Relaxed structures from a DFT study of randomly placed Ag atoms on Ti sites in TiSi2 (Fddd); 2.9 per 100 lattice sites, or 9% of the Ti sites

They can include metastable forms, forms that only their symmetry keeps from distorting, and reference structures, such as a clean host or a free molecule. Many lattices were held, and may come from another functional. Learned potentials proposed many of the starting structures, and made any amorphous part.

A periodic cell (6 Ag, 140 Si and 64 Ti atoms), relaxed in PBEsol with the lattice free:
210
Lattice="-4.751 -12.3116 4.2845 4.7499 4.1023 12.8477 -11.8765 8.2067 4.2825" pbc="T T T"
Ag -3.542 -2.055 2.08
Si -1.074 -0.61 2.119
Si -3.574 0.834 2.136
Si -7.145 -1.333 4.222
Si -4.848 -10.884 4.273
Ti -4.744 -8.2 4.3
Si -2.37 -6.853 4.28
Si -4.757 -5.383 4.28
Ti -7.122 -4.08 4.28
Ti -2.394 -4.1 4.281
Si -4.751 -2.773 4.276
Si -2.356 -1.309 4.32
Ti -4.755 -0.013 4.281
Ti -0.011 -0.02 4.296
Si -7.139 1.309 4.273
Si -2.379 1.3 4.283
Si -9.508 2.752 4.259
Si -4.754 2.763 4.28
Ti -7.137 4.087 4.284
Si -9.507 5.304 4.294
Ti -5.925 -10.264 6.436
Si -8.324 -8.91 6.433
Si -3.57 -8.932 6.441
Si -10.699 -7.519 6.435
Si -5.938 -7.515 6.424
Ti -8.307 -6.199 6.426
Ti -3.563 -6.155 6.408
Si -10.685 -4.961 6.425
Si -5.932 -4.969 6.423
Si -1.163 -4.844 6.4
Si -8.333 -3.562 6.429
Ag -10.715 -2.073 6.361
Ti -1.198 -2.074 6.447
Si -13.147 -0.708 6.435
Si -3.476 -0.667 6.418
Si -8.313 -0.537 6.39
Si -1.187 0.721 6.434
Si -10.685 0.869 6.392
Si -5.943 0.876 6.415
Ti 1.179 2.027 6.435
Ti -13.062 2.053 6.415
Ti -8.306 2.097 6.4
Ti -3.564 2.051 6.412
Si -10.668 3.401 6.419
Si -5.933 3.417 6.417
Si -1.205 3.37 6.424
Si -3.557 4.807 6.426
Si -8.307 4.855 6.421
Ti -10.685 6.152 6.44
Ti -5.949 6.183 6.419
Si -3.452 -3.478 6.47
Ag -5.945 -2.068 6.498
Si -12.956 4.737 6.458
Si -8.291 7.45 6.509
Si -2.369 -5.405 8.518
Ti -11.864 0.026 8.529
Ti -7.136 -0.011 8.532
Si -9.492 1.31 8.514
Si -11.867 2.765 8.549
Si -7.124 2.773 8.546
Ti 0.011 4.104 8.547
Si -4.74 -9.563 8.578
Ti -7.127 -8.216 8.57
Ti -2.362 -8.231 8.558
Si -9.5 -6.879 8.578
Si -4.743 -6.865 8.559
Si -11.804 -5.459 8.562
Si -7.141 -5.436 8.569
Ag -14.227 -4.068 8.628
Ti -9.496 -4.094 8.585
Ti -4.739 -4.141 8.588
Ti -0.012 -4.083 8.568
Si -2.381 -2.774 8.605
Si -9.467 -1.27 8.624
Si -4.721 -1.261 8.635
Si -0.003 -1.331 8.568
Si -14.245 -1.202 8.591
Ti -2.395 0 8.569
Si -4.751 1.312 8.551
Si -0.007 1.339 8.556
Si -2.382 2.763 8.551
Si 2.365 2.776 8.559
Ti -9.499 4.11 8.563
Ti -4.754 4.107 8.561
Si -2.375 5.434 8.56
Si -11.865 5.469 8.588
Si -7.126 5.45 8.574
Si -9.506 6.874 8.593
Si -7.159 -2.833 8.659
Si -11.722 -2.673 8.673
Si -8.277 0.814 10.611
Si -3.662 -7.586 10.677
Ti -5.935 -6.151 10.704
Si -8.308 -4.82 10.718
Si -5.938 -3.372 10.74
Si -1.191 -3.256 10.719
Ti -8.316 -2.071 10.74
Ti -13.052 -2.019 10.748
Ti -3.572 -2.04 10.732
Ti 1.187 -2.013 10.718
Si -10.735 -0.763 10.683
Si -5.968 -0.706 10.714
Si -1.196 -0.692 10.71
Si -13.042 0.711 10.7
Si -3.571 0.706 10.703
Si 1.177 0.739 10.68
Ti -10.679 2.046 10.673
Ti -5.953 2.043 10.688
Ti -1.185 2.05 10.682
Si -8.301 3.385 10.691
Si -3.557 3.395 10.686
Si 1.191 3.39 10.698
Si -10.687 4.797 10.707
Si -5.934 4.811 10.699
Si -1.174 4.824 10.695
Ti -3.55 6.139 10.708
Ti -8.308 6.159 10.719
Si -10.702 7.492 10.725
Si -5.924 7.475 10.731
Si -8.309 8.899 10.729
Ag -1.279 -6.12 10.813
Si -3.657 -4.73 10.754
Si -10.676 -3.365 10.774
Si -15.455 -3.31 10.784
Si 0.011 -2.796 12.84
Si -7.027 -1.424 12.842
Ag -9.385 -0.017 12.764
Ti -4.744 -0.007 12.838
Ti 0.019 -0.009 12.837
Si 2.404 1.24 12.775
Si -11.948 1.379 12.844
Si -2.381 1.363 12.807
Si -4.74 2.79 12.816
Si -0.033 2.84 12.778
Si -9.507 2.896 12.812
Ti -7.129 4.127 12.831
Ti -2.368 4.101 12.829
Si -4.757 5.455 12.838
Si -2.38 6.874 12.849
Ti -9.506 8.192 12.85
Si -2.425 -6.951 12.935
Si -9.501 -5.467 12.862
Si -4.748 -5.47 12.872
Si 0.025 -5.391 12.924
Ti -11.875 -4.122 12.886
Ti -7.125 -4.128 12.868
Ti -2.366 -4.088 12.872
Si -9.479 -2.92 12.88
Si -14.243 -2.801 12.883
Si -4.734 -2.788 12.879
Si -11.948 -1.385 12.89
Si -2.363 -1.34 12.857
Si -7.008 1.425 12.855
Ti 2.367 4.113 12.853
Si -0.009 5.429 12.86
Si -9.519 5.464 12.851
Si -7.12 6.871 12.851
Ti -4.752 8.236 12.86
Si -7.125 9.541 12.855
Si -1.3 0.645 14.928
Ti -8.331 2.06 14.944
Si -5.933 3.377 14.944
Si -1.176 -7.499 15.006
Ti -3.563 -6.151 15.025
Si -5.937 -4.821 15.006
Si -1.192 -4.826 15.018
Si -8.304 -3.382 15.003
Si -3.558 -3.396 15.005
Si 1.187 -3.402 14.987
Ti -10.685 -2.085 14.995
Ti -1.183 -2.068 14.99
Ti -5.955 -2.033 15.007
Si 1.179 -0.856 14.983
Si -13.083 -0.84 15.007
Si -8.321 -0.769 15.04
Si -3.569 -0.722 14.986
Si -10.64 0.657 14.955
Si -5.957 0.689 14.962
Ti -3.557 2.055 14.952
Si -10.619 3.432 14.954
Si -1.282 3.444 14.984
Si -8.322 4.827 14.981
Si -3.575 4.822 14.969
Ti -5.949 6.133 14.983
Ti -1.197 6.154 14.996
Si -8.314 7.492 14.988
Si -3.573 7.483 14.982
Si -5.949 8.941 15.001
Ti -8.294 10.297 14.982
Si -4.734 1.29 17.035
Si -7.159 2.807 17.027
Ti -4.753 -4.097 17.137
Si -7.134 -2.765 17.144
Si -2.36 -2.768 17.133
Si -9.512 -1.31 17.138
Si -4.732 -1.323 17.14
Ti -11.888 -0.019 17.125
Ti -7.114 -0.017 17.126
Si -9.547 1.34 17.073
Ti -9.506 4.041 17.12
Ti -4.758 4.09 17.105
Si -7.138 5.401 17.125
Si -9.496 6.89 17.133
Ti -7.143 8.198 17.135
Si -2.39 -5.429 17.155
Si -7.227 10.865 17.16
Si -10.71 -0.771 19.242
Si -8.47 0.645 19.162
Ti -8.324 -2.061 19.293
Ti -10.678 2.048 19.297

A periodic cell (6 Ag, 140 Si and 64 Ti atoms), relaxed in PBEsol with the lattice free:
210
Lattice="-11.873 -4.1039 -0.0024 2.3786 -12.3182 8.5489 -2.377 8.2225 12.8379" pbc="T T T"
Ti -10.67 -6.138 2.136
Si -10.678 -3.369 2.13
Si -5.939 -3.388 2.123
Si -1.156 -3.309 2.051
Ti -8.308 -2.031 2.123
Ti -3.541 -2.028 2.128
Si -5.925 -0.688 2.142
Si -1.168 -0.699 2.149
Si -8.314 -4.826 2.154
Ag -9.486 -8.212 4.234
Si 0.011 -5.644 4.249
Ag -2.373 -4.076 4.233
Si -4.837 -2.664 4.232
Si -0.007 -2.55 4.247
Ti -4.743 -8.193 4.285
Si -2.366 -7.032 4.264
Si -7.042 -6.802 4.312
Si -4.819 -5.469 4.312
Si -9.503 -5.273 4.283
Ti -7.114 -4.083 4.285
Ti -11.864 -4.035 4.287
Si -9.492 -2.719 4.269
Si -11.872 -1.296 4.258
Si -7.131 -1.311 4.266
Si -2.374 -1.159 4.273
Ti -4.738 0.027 4.282
Si -2.375 1.394 4.27
Si -8.306 -11.57 6.414
Ti -1.193 -10.283 6.423
Ti -10.704 -10.238 6.398
Ti -5.94 -10.235 6.408
Si -8.283 -8.955 6.448
Si -3.559 -8.949 6.433
Si 1.177 -8.944 6.418
Si -10.701 -7.499 6.438
Si -5.928 -7.514 6.435
Si -1.18 -7.469 6.409
Ti -8.345 -6.162 6.436
Ti -3.538 -6.162 6.422
Si -10.709 -4.859 6.41
Si -5.947 -4.791 6.432
Si -1.178 -4.825 6.438
Si -8.327 -3.378 6.411
Si -3.598 -3.332 6.443
Ti -5.931 -2.055 6.389
Ti -1.179 -2.094 6.397
Ti -10.7 -2.046 6.402
Si -8.31 -0.68 6.393
Si -3.56 -0.729 6.413
Si -5.937 0.724 6.408
Si -10.667 0.792 6.375
Si -1.197 0.754 6.422
Ti -3.553 2.067 6.425
Si -1.21 3.348 6.361
Si -9.489 -15.074 8.549
Si -2.373 -13.657 8.549
Ti -9.498 -12.326 8.535
Si -9.398 -9.625 8.539
Ti -2.371 -8.203 8.55
Ti -9.501 -4.126 8.536
Si -11.868 -2.885 8.54
Si -7.099 -2.792 8.541
Si -2.471 -2.73 8.544
Si -9.388 -1.407 8.509
Si -4.756 -1.337 8.544
Ti -7.13 0.012 8.547
Si -4.761 1.324 8.549
Si -9.363 1.38 8.545
Si -7.106 2.761 8.535
Ti -4.746 4.115 8.542
Si -7.121 -13.641 8.552
Ti -4.753 -12.312 8.569
Ti 0.006 -12.325 8.563
Si -7.108 -10.985 8.56
Si -2.373 -10.974 8.565
Si -0.008 -9.571 8.56
Si -4.757 -9.548 8.567
Ti -7.134 -8.208 8.563
Si -0.003 -7.014 8.552
Si -4.758 -6.88 8.559
Si -9.397 -6.806 8.616
Si -7.107 -5.45 8.557
Si -2.481 -5.523 8.611
Si -11.874 -5.363 8.554
Ti -4.731 -4.124 8.552
Ag -11.849 -0.019 8.573
Ti -2.369 -0.015 8.551
Si -2.465 2.68 8.573
Ag 0.001 -4.137 8.675
Si -8.301 -13.016 10.677
Si -5.931 -11.59 10.696
Si -1.183 -11.588 10.684
Ti -8.315 -10.254 10.684
Ti -3.556 -10.262 10.694
Ti 1.199 -10.261 10.679
Si -5.925 -8.925 10.694
Si -1.184 -8.924 10.694
Si -8.302 -7.527 10.725
Si -3.559 -7.509 10.697
Si 1.201 -7.483 10.68
Ti -10.697 -6.164 10.714
Ti -5.933 -6.153 10.704
Ti -1.176 -6.177 10.709
Si -8.304 -4.824 10.69
Si -3.57 -4.799 10.724
Si -10.679 -3.435 10.685
Si -5.938 -3.372 10.677
Ti -8.308 -2.068 10.672
Ti -3.555 -2.049 10.683
Si -10.634 -0.932 10.734
Si -5.916 -0.749 10.679
Si -1.19 -0.731 10.689
Si -8.218 0.621 10.715
Si -13.203 0.687 10.669
Si -3.567 0.704 10.683
Ti -5.948 2.042 10.693
Ti -1.172 2.043 10.68
Ag -10.687 2.118 10.68
Si -3.58 3.398 10.686
Si -8.21 3.493 10.659
Si -5.93 4.846 10.681
Ti -3.544 6.166 10.675
Si -10.64 -9.016 10.777
Si -1.232 -3.323 10.783
Ti -7.132 -12.304 12.819
Si -9.504 -10.971 12.816
Si -4.748 -10.968 12.822
Si -7.127 -9.544 12.823
Si -2.375 -9.538 12.828
Ti -4.754 -8.212 12.832
Ti 0.002 -8.178 12.811
Si -7.117 -6.87 12.838
Si -2.379 -6.859 12.834
Si -9.491 -5.463 12.833
Si -4.749 -5.444 12.844
Ti -11.874 -4.098 12.824
Ti -7.119 -4.114 12.826
Si -4.724 -2.851 12.78
Si -9.502 -2.744 12.823
Si -2.369 -1.369 12.826
Si -11.874 -1.293 12.821
Si -7.138 -1.274 12.784
Ti -9.488 -0.012 12.83
Ti -4.754 0.031 12.833
Si -11.9 1.278 12.835
Si -7.134 1.358 12.841
Si -2.377 1.352 12.813
Si -4.744 2.802 12.803
Ti -11.864 4.134 12.844
Ti -7.137 4.129 12.81
Ti -2.365 4.111 12.808
Si -9.495 5.458 12.834
Si -4.764 5.456 12.803
Si -2.376 6.857 12.84
Ti -9.502 -8.205 12.858
Si -0.01 -5.43 12.858
Ti -2.389 -4.106 12.877
Si 0.013 -2.784 12.864
Si -9.481 2.863 12.878
Si -1.184 -7.529 14.947
Si -8.403 -3.481 14.942
Si -13.075 -0.744 14.904
Si -3.48 -0.645 14.934
Si -10.658 0.837 14.914
Si -5.952 3.387 14.901
Ti -10.667 -10.263 14.975
Ti -5.941 -10.269 14.958
Si -8.29 -8.954 14.959
Si -3.563 -8.924 14.961
Si -10.681 -7.503 14.985
Si -5.939 -7.523 14.978
Ti -8.314 -6.174 14.976
Ti -3.566 -6.178 14.977
Si -5.94 -4.96 14.969
Si -10.704 -4.834 14.966
Si -1.175 -4.837 14.993
Si -3.476 -3.481 15.02
Ti -10.687 -2.052 14.963
Ag -5.928 -2.064 14.958
Ti -1.198 -2.06 14.986
Si -8.414 -0.589 14.997
Si -1.185 0.743 14.973
Si -5.93 0.886 14.982
Ti -8.31 2.089 14.999
Ti -3.555 2.082 14.957
Si -9.534 -9.33 17.051
Ti -7.144 -8.2 17.123
Si -4.761 -6.868 17.11
Si -9.505 -6.835 17.119
Si -0.09 -6.772 17.06
Si -11.878 -5.456 17.112
Si -7.136 -5.428 17.104
Si -2.405 -5.438 17.118
Ti -9.5 -4.083 17.1
Ti -4.771 -4.119 17.125
Ti 0.006 -4.096 17.13
Si -11.876 -2.914 17.107
Si -2.386 -2.757 17.132
Si -9.401 -1.426 17.08
Ti -2.393 -0.047 17.105
Si -7.136 -2.835 17.159
Si -4.746 -1.311 17.172
Ti -5.935 -6.12 19.24
Si -10.775 -8.834 19.278
Si -8.313 -7.32 19.254
Ti -10.685 -6.127 19.257
Si -8.304 -4.773 19.251
Si -3.563 -4.795 19.259
Si -5.937 -3.359 19.277
Si -1.204 -3.375 19.256

A periodic cell (6 Ag, 140 Si and 64 Ti atoms), relaxed in PBEsol with the lattice free:
210
Lattice="-11.8696 0.0001 -4.2799 -2.3727 -12.3293 8.5568 -2.3739 8.2229 12.8397" pbc="T T T"
Ti -10.681 -2.033 -2.14
Si -8.302 -0.717 -2.133
Si -10.672 0.734 -2.133
Ti -9.511 -4.125 0
Si -11.863 -2.781 -0.004
Si -7.126 -2.757 0.002
Si -9.493 -1.354 0.003
Si -4.756 -1.324 0.01
Ti -11.861 -0.005 -0.002
Ti -7.117 -0.002 -0.004
Ti -2.373 0.019 0.003
Si -9.487 1.198 0.008
Si -11.845 -5.374 0.052
Si -13.063 -7.515 2.148
Ti -10.68 -6.163 2.141
Si -13.054 -4.828 2.148
Si -8.312 -4.835 2.138
Si -10.69 -3.395 2.14
Si -5.955 -3.361 2.135
Si -1.185 -3.225 2.148
Ti -13.055 -2.068 2.133
Ti -8.313 -2.057 2.139
Ti -3.559 -2.03 2.143
Si -10.682 -0.719 2.142
Si -5.943 -0.711 2.14
Si -1.184 -0.686 2.144
Si -13.048 0.695 2.138
Si -8.301 0.719 2.142
Si -3.558 0.698 2.147
Ti -10.665 2.037 2.149
Ti -5.942 2.042 2.15
Si -13.047 3.397 2.158
Ag -9.48 -8.217 4.227
Si -11.961 -9.615 4.29
Si -11.962 -6.799 4.252
Si -7.031 -6.798 4.293
Si -4.734 -5.443 4.274
Si -9.507 -5.295 4.281
Ti -11.871 -4.096 4.296
Ti -7.129 -4.089 4.269
Ti -2.362 -4.1 4.283
Si -4.744 -2.75 4.274
Si -9.505 -2.743 4.276
Si -11.87 -1.341 4.264
Si -7.13 -1.331 4.277
Si -2.367 -1.344 4.28
Ti -9.504 0.011 4.271
Ti -4.75 -0.007 4.274
Si -11.869 1.34 4.271
Si -7.13 1.339 4.288
Si -2.383 1.318 4.283
Si -9.506 2.781 4.309
Si -4.759 2.769 4.284
Ti -11.874 4.099 4.302
Si -8.298 -11.587 6.417
Ti -10.671 -10.259 6.419
Ti -5.93 -10.246 6.426
Si -13.055 -8.989 6.397
Si -3.568 -8.936 6.448
Si -10.685 -7.484 6.435
Si -5.926 -7.492 6.417
Ti -13.048 -6.154 6.415
Ti -8.324 -6.17 6.417
Ti -3.564 -6.145 6.408
Si -10.676 -4.861 6.418
Si -5.931 -4.827 6.396
Si -13.049 -3.362 6.412
Si -8.319 -3.375 6.408
Si -3.563 -3.387 6.411
Ti -5.937 -2.066 6.4
Ti -10.686 -2.031 6.409
Si -13.052 -0.663 6.389
Si -8.308 -0.703 6.406
Si -3.56 -0.712 6.405
Si -10.677 0.733 6.415
Si -5.934 0.711 6.407
Ti -8.305 2.047 6.433
Ti -13.062 2.067 6.4
Ti -3.557 2.055 6.401
Si -10.68 3.402 6.431
Si -5.932 3.383 6.43
Si -13.05 4.832 6.437
Si -8.305 4.815 6.444
Ti -10.681 6.157 6.441
Si -8.28 -8.969 6.462
Si -4.718 -6.937 8.504
Si -14.333 -6.812 8.55
Si -2.387 -5.445 8.548
Si -7.131 -5.347 8.497
Ti -14.251 -4.128 8.55
Ti -4.759 -4.089 8.546
Si -11.84 -2.765 8.548
Si -7.125 -2.759 8.532
Si -2.384 -2.747 8.55
Si -14.147 -1.403 8.507
Si -9.493 -1.32 8.534
Si -4.752 -1.31 8.526
Ti -7.12 0.028 8.542
Ti -2.388 0 8.542
Si -4.755 1.332 8.532
Si -14.12 1.414 8.532
Si -2.381 2.748 8.542
Si -11.864 2.77 8.539
Si -7.105 -10.997 8.564
Si -2.37 -10.99 8.565
Si -14.331 -9.659 8.598
Si -9.387 -9.63 8.551
Si -4.744 -9.528 8.58
Ag -11.878 -8.236 8.631
Ti -7.11 -8.226 8.567
Ti -2.375 -8.196 8.587
Si -9.359 -6.775 8.612
Si -11.852 -5.32 8.558
Ti -9.479 -4.105 8.561
Ti -11.892 0.018 8.552
Si -9.5 1.359 8.555
Si -7.122 2.767 8.562
Ti -14.268 4.136 8.566
Ti -9.5 4.108 8.571
Ti -4.756 4.088 8.572
Si -7.125 5.437 8.567
Si -2.376 5.425 8.586
Si -11.878 5.469 8.569
Si -14.244 6.898 8.562
Si -9.494 6.856 8.572
Si -3.545 0.802 10.645
Ti -3.546 -10.281 10.715
Si -5.938 -9.081 10.711
Si -8.396 -7.614 10.699
Si -3.462 -7.615 10.735
Ti -10.684 -6.155 10.719
Ag -5.931 -6.168 10.668
Si -13.045 -4.887 10.701
Si -8.398 -4.737 10.734
Si -3.474 -4.73 10.652
Si -10.696 -3.388 10.695
Si -5.957 -3.224 10.669
Ti -13.064 -2.079 10.674
Ti -8.307 -2.028 10.672
Ti -3.581 -2.038 10.687
Si -10.668 -0.725 10.671
Si -5.952 -0.737 10.651
Si -12.986 0.627 10.708
Si -8.32 0.704 10.667
Ti -10.699 2.067 10.683
Ti -5.914 2.07 10.693
Si -8.302 3.409 10.693
Si -3.532 3.397 10.671
Si -12.957 3.507 10.672
Si -10.673 4.842 10.704
Si -5.925 4.845 10.695
Ti -8.298 6.164 10.713
Ti -3.555 6.189 10.707
Si -5.932 7.514 10.713
Si -10.651 -9.035 10.773
Si -13.073 -7.459 10.783
Si -4.717 -3.026 12.741
Ti -4.747 -8.258 12.846
Ti -11.87 -4.111 12.838
Ti -7.095 -4.122 12.844
Si -14.24 -2.758 12.846
Si -9.498 -2.765 12.817
Si -7.25 -1.402 12.823
Si -11.867 -1.321 12.808
Ti -14.275 -0.007 12.811
Ti -9.481 -0.016 12.822
Si -11.899 1.354 12.817
Si -7.233 1.422 12.784
Si -9.521 2.799 12.818
Si -4.773 3.012 12.759
Ti -7.119 4.129 12.839
Si -4.755 5.5 12.843
Ti -9.481 -8.202 12.853
Si -11.865 -6.909 12.868
Si -7.122 -6.946 12.887
Si -14.239 -5.47 12.863
Si -9.488 -5.483 12.856
Si -4.745 -5.47 12.901
Ag -4.74 0.028 12.876
Si -8.41 -3.522 14.945
Si -13.084 -0.785 14.9
Si -10.676 0.803 14.901
Si -5.935 -7.54 14.998
Ti -8.303 -6.195 14.991
Ti -3.548 -6.207 14.996
Si -5.939 -5.02 15.014
Si -15.425 -4.814 14.989
Si -10.705 -4.848 14.987
Si -3.465 -3.5 15.005
Si -13.054 -3.39 14.987
Ag -5.923 -2.152 14.952
Ti -10.683 -2.064 14.958
Ti -15.426 -2.039 14.975
Si -3.447 -0.887 14.992
Si -8.408 -0.598 14.997
Si -6.068 0.865 14.986
Ti -8.329 2.076 14.962
Ag -3.567 2.129 14.97
Si -6.033 3.503 15.001
Si -7.137 -5.451 17.136
Ti -14.238 -4.11 17.13
Ti -9.486 -4.116 17.118
Ti -4.753 -4.129 17.134
Si -11.864 -2.909 17.109
Si -9.376 -1.445 17.086
Ti -7.102 0.017 17.102
Si -7.138 -2.867 17.167
Si -4.756 -1.272 17.175
Si -4.756 1.29 17.174
Si -5.922 -3.362 19.274
